Calculated properties

* BaHg2 [P6/mmm, #191]: r²SCAN ρ_calc 9.25 g/cm3, ΔE vs. competing phases -59 meV atom⁻¹, cohesion energy 1.57 eV atom⁻¹, N(EF) 0.85 per eV per atom
* B3Li6NdO9 [P21/c, #14]: r²SCAN ρ_calc 3.08 g/cm3, ΔE vs. competing phases 6 meV atom⁻¹
* K4Pt3 [R-3m, #166]: r2SCAN+rVV10 ρ_calc 5.60 g/cm3, ΔE vs. competing phases 254 meV atom⁻¹, cohesion energy 3.08 eV atom⁻¹
* O9Se4Zn2 [C2, #5]: r2SCAN+rVV10 ρ_calc 4.85 g/cm3, ΔE vs. competing phases 40 meV atom⁻¹
* Ba2C6PdSi [P-6m2, #187]: r²SCAN ρ_calc 4.92 g/cm3, ΔE vs. competing phases 9 meV atom⁻¹, cohesion energy 6.18 eV atom⁻¹, N(EF) 0.31 per eV per atom
* Heusler DyInPd2: r²SCAN ρ_calc 10.63 g/cm3, ΔE vs. competing phases 6 meV atom⁻¹, N(EF) 0.48 per eV per atom
* Ir3Te4 [C2/m, #12]: r2SCAN+rVV10 ρ_calc 11.65 g/cm3, ΔE vs. competing phases 169 meV atom⁻¹, cohesion energy 4.81 eV atom⁻¹, N(EF) 0.45 per eV per atom
* rock-salt BrNa [Fm-3m, #225]: r2SCAN+rVV10 ρ_calc 3.33 g/cm3, ΔE vs. competing phases -456 meV atom⁻¹, cohesion energy 3.11 eV atom⁻¹ [measured: density = 3.205 g/cm³ (rock salt, 295 K, X-ray density), cohesive energy = 138.6 kcal/mol]
* B2N2Zn [P-3m1, #164]: GGA-PBEsol ρ_calc 3.48 g/cm3, N(EF) 0.05 per eV per atom
* MoN2Ti [P63/mmc, #194]: r²SCAN ρ_calc 7.33 g/cm3, ΔE vs. competing phases 202 meV atom⁻¹, cohesion energy 6.01 eV atom⁻¹, N(EF) 0.69 per eV per atom
* SrCaSn2S4 [P4mm]: r²SCAN ρ_calc 4.06 g/cm3, cohesion energy 4.18 eV atom⁻¹
* dolomite (C2CaMgO6): r²SCAN ρ_calc 2.88 g/cm3, ΔE vs. competing phases -6 meV atom⁻¹, cohesion energy 5.93 eV atom⁻¹ [measured: density = 2860 kg/m³ (dolomite, 300 K)]